First-principles data

According to hybrid DFT (HSE06), Bi2SbS4Br in C2/m has a calculated Eg of 0.61 eV.